Computed values

r²SCAN predicts that Li3SrAlTe4 (lithium strontium aluminum telluride) (P-43m) (biaxial ε∥ = +1%, (001) plane) has an electron band mass of 0.33 m_0. PBE+D3(BJ) gives TeF4 (P212121) an electron band mass of 1.27 m_0. revPBE+D3(BJ) predicts that Al2SeS (P-6m2) has an electron band mass of 0.83 m_0. r²SCAN predicts that Ba2BiSbO6 (Fm-3m) (-1.2% biaxial strain in the (001) plane) has an electron band mass of 0.33 m_0. RPBE predicts that MgSr2TeO6 (Fm-3m) (on the lattice of MgBa2TeO6) has an electron band mass of 0.35 m_0. revPBE gives TaO2H (P4/mmm) (in the unit cell of TaO2F) (remark: doubtful) an electron band mass of 0.56 m_0. PBE gives ZnAl2Se4 (I-4) (-2% uniaxial strain along [001]) an electron band mass of 0.19 m_0. LDA gives ordered Mg0.5Cd0.5SnO3 (R3) an electron band mass of 0.21 m_0. rev-vdW-DF2 gives half-Heusler TiCoSb (F-43m) an electron band mass of 2.23 m_0. GLLB-SC gives CaSnCl4 (calcium tin chloride) (P4/nmm) (pressure: 2 GPa) (remark: doubtful) an electron band mass of 0.77 m_0. MS2 gives a 2D sheet of ordered W0.5Mo0.5S1.25Se0.75 (uniaxially strained in-plane by +1.2%, normal to a shortest lattice vector) an electron band mass of 0.39 m_0. PBEsol gives InGa3O6 (R3) an electron band mass of 0.20 m_0. LDA gives ScGe2SbSe5 (P3m1) an electron band mass of 0.60 m_0. AM05 gives ordered PbHf0.5Zr0.5O3 (P4/mmm) (remark: doubtful) an electron band mass of 0.27 m_0. PBE gives PbCdS2 (R-3m) an electron band mass of 0.23 m_0. r²SCAN gives Sr2MnO4 (strontium manganese oxide) (I4/mmm) (+2% axial strain along [110] at fixed cross-section) (remark: doubtful) an electron band mass of 0.38 m_0. GLLB-SC gives Y2O3 (R-3c) (+1.5% biaxial strain in the (0001) plane) an electron band mass of 0.50 m_0. revTPSS predicts that TaSbO5 (Pm) has an electron band mass of 0.47 m_0. LDA predicts that Ge2HfTiO6 (Fm-3m) (on the lattice of Sn2HfTiO6) has an electron band mass of 0.28 m_0. LDA gives Pb2ZnI6 (P3m1) an electron band mass of 0.48 m_0. LDA predicts that CdBe2N2 (P-3m1) has an electron band mass of 0.24 m_0. PBE+D3(BJ) gives ZrTe2O8 (P-3m1) an electron band mass of 0.59 m_0. rSCAN predicts that Cu3SbS4 (I-43m) (in the unit cell of Na3SbS4) (remark: doubtful: the gap is so narrow that the bands may be inverted) has an electron band mass of 0.17 m_0. PBE gives cubic CaZrO3 (Pm-3m) (in the unit cell of SrZrO3) an electron band mass of 0.54 m_0.